Calculated properties

With DFT-r2SCAN, we obtain for orthorhombic S5 Th2 (Pbcn, no. 60) a ν of the strongest IR band of 130 cm⁻¹, an integrated molar absorption coefficient of the strongest IR band of 607 km/mol, a total infrared intensity of 4054 km/mol and a highest longitudinal-optic (LO) polar mode frequency of 404 cm⁻¹.
With r2SCAN+U and HSE06, we obtain for monoclinic Cu1 Fe4 Ni1 O8 (C2/m, no. 12) a ν of the strongest IR band of 560 cm⁻¹, an integrated molar absorption coefficient of the strongest IR band of 1824 km/mol, a total infrared intensity of 11612 km/mol and a highest longitudinal-optic (LO) polar mode frequency of 721 cm⁻¹.
Calculations on Bi2Se3 (P21/m) with r2SCAN+rVV10 and r2SCAN yield a ν of the strongest IR band of 77 cm⁻¹, an integrated molar absorption coefficient of the strongest IR band of 930 km/mol, a total infrared intensity of 2238 km/mol and a highest longitudinal-optic (LO) polar mode frequency of 187 cm⁻¹.
Calculations on orthorhombic calcium tetraborate (CaB₄O₇) (Pmn2₁, no. 31) with DFT-r2SCAN yield a ν of the strongest IR band of 1034 cm⁻¹, an integrated molar absorption coefficient of the strongest IR band of 2028 km/mol, a total infrared intensity of 11709 km/mol and a highest longitudinal-optic (LO) polar mode frequency of 1345 cm⁻¹.